DFT results

compound  space group  system  functional  remark  overall reaction energy per atom removed [eV]
surface-fluorinated wurtzite ZnO(10-10), θ(F) = 11.9 nm⁻²  -  reaction Zn* + 2 F* + 2 C2H6(g) → Zn vacancy + Zn(C2H5)2(g) + 2 HF(g) at a top Zn atom (originally bonded to 4 F and 1 O), 1.34 nm² surface cell  rev-vdW-DF2//r2SCAN+rVV10  r2SCAN+rVV10 missed its lab check on which materials etch; the surface is metastable, as it has a lower form  4.11
(010) surface of YF3  -  reaction Y* + 3 F* + pyridine(g) → Y vacancy + YF3(py)(g) (py = pyridine) at a top Y atom (originally bonded to 8 F), 1.66 nm² surface cell  HSE06-D3(BJ)//r2SCAN+rVV10  not checked against measurements  4.51
fluorinated α-Al2O3(0001), with 10.2 F per nm²  -  reaction Al* + 3 F* + 2 SiH4(g) → Al vacancy + AlH2F(g) + 2 SiH3F(g) at a top Al atom (originally bonded to 3 F and 3 O), in a rebuilt form of the surface, 1.37 nm² cell  r2SCAN+rVV10  this method missed its lab check on which materials etch; the starting site has a lower form; the surface has many rebuilt forms, and lower ones may exist  5.88
alpha-AlF3 (01-12) slab with one surplus AlF3 formula unit on the surface  -  reaction Al* + 3 F* + SiCl4(g) → AlF2Cl(g) + SiFCl3(g) at the added Al atom (originally bonded to 5 F), 1.92 nm² surface cell  RPBE//r2SCAN+rVV10  r2SCAN+rVV10 missed its lab check on which materials etch  1.55
chlorinated monoclinic HfO2(-111), with 9.2 Cl per nm²  -  reaction Hf* + 4 Cl* + Hacac(g) → Hf vacancy + HfCl3(acac)(g) + HCl(g) at a top Hf atom (originally bonded to 4 O and 3 Cl), 1.31 nm² cell  HSE06-D3(BJ)//r2SCAN+rVV10  r2SCAN+rVV10 missed its lab check on which materials etch; includes the strain of a crowded layer; may include a rearrangement of the surface  1.48
ScF3(100) at its sixfold site  -  reaction Sc* + 3 F* + CH4(g) → Sc vacancy + ScF2(CH3)(g) + HF(g) at a top Sc atom (originally bonded to 6 F), 1.62 nm² cell  HSE06-D3(BJ)//r2SCAN+rVV10  r2SCAN+rVV10 missed its lab check on which materials etch; includes a rearrangement of the surface; the vacancy's form may be peculiar to r2SCAN+rVV10  7.60
amorphous-phase HfF4  -  reaction Hf* + 4 F* + 4 HI(g) → Hf vacancy + HfI4(g) + 4 HF(g) at a top Hf atom (originally bonded to 6 F), 1.39 nm² surface cell  RPBE//r2SCAN+rVV10  r2SCAN+rVV10 missed its lab check on which materials etch; one site of one small amorphous model  2.19
HfF4(100) with a single extra HfF4 formula unit  -  reaction Hf* + 4 F* + 3 Hhfac(g) → HfF(hfac)3(g) + 3 HF(g) at the added Hf atom (originally bonded to 6 F), 1.52 nm² surface cell  r2SCAN+rVV10  this method missed its lab check on which materials etch  1.51
amorphous-phase ZrF4  -  reaction Zr* + 4 F* + Hhfac(g) → Zr vacancy + ZrF3(hfac)(g) + HF(g) at a top Zr atom (originally bonded to 6 F), 1.39 nm² surface cell  ωB97M-V//r2SCAN+rVV10  r2SCAN+rVV10 missed its lab check on which materials etch; one site of one small amorphous model  2.85
GaF3 in its bulk form  R-3c  etch reaction GaF3(s) + 2 pyridine(g) → GaF3(py)2(g) (py = pyridine)  RPBE//r2SCAN+rVV10  only r2SCAN+rVV10 has a lab check's verdict  -0.59
(01-12) surface of InF3  -  reaction In* + 3 F* + SiH4(g) → In vacancy + InHF2(g) + SiH3F(g) at a top In atom (originally bonded to 6 F), 1.17 nm² surface cell  HSE06-D3(BJ)//r2SCAN+rVV10  r2SCAN+rVV10 missed its lab check on which materials etch  3.78
NiCl2(10-14)  -  reaction Ni* + 2 Cl* + 2 PEt3(g) → Ni vacancy + NiCl2(PEt3)2(g) at a top Ni atom (originally bonded to 5 Cl), 1.44 nm² cell  rev-vdW-DF2//r2SCAN+rVV10  not checked against measurements; another spin state is close in energy; its electronic state is in doubt  -0.87
(110) surface of MgF2  -  reaction Mg* + 2 F* + 2 HCl(g) → Mg vacancy + MgCl2(g) + 2 HF(g) at a top Mg atom (originally bonded to 5 F), 1.58 nm² surface cell  rev-vdW-DF2//r2SCAN+rVV10  r2SCAN+rVV10 missed its lab check on which materials etch  5.15
HfO2 in its bulk form  P21/c  etch reaction HfO2(s) + 4 Htfac(g) → Hf(tfac)4(g) + 2 H2O(g) (tfac = trifluoroacetylacetonate)  RPBE//r2SCAN+rVV10  only r2SCAN+rVV10 has a lab check's verdict  0.26
surface-fluorinated bixbyite In2O3(111) (F coverage: 3.4 atoms/nm²)  -  reaction In* + 3 F* + Ga(NMe2)3(g) → In vacancy + InF2(NMe2)(g) + GaF(NMe2)2(g) at a top In atom (originally bonded to 3 O and 3 F), 1.78 nm² surface cell  ωB97M-V//r2SCAN+rVV10  r2SCAN+rVV10 missed its lab check on which materials etch  6.35